Computed values

With HSE06 hybrid DFT, we obtain for ScAg3As2O8 (#12) an E_form of -1.43 eV per atom. With DFT-LDA, we obtain for PtTaS2Se2 (C2/m) (remark: doubtful: it includes the strain energy of another functional's geometry) an E_form of -0.61 eV per atom. With rev-vdW-DF2, we obtain for P2S3 (diphosphorus trisulfide) (#62) an E_form of -0.15 eV per atom. In experiments on P2S3 (phase not stated), the formation enthalpy is -19.2 kcal/mol (relative to white phosphorus). With DFT (PBEsol), we obtain for HfSn3S7Se (#160) an E_form of -0.66 eV per atom.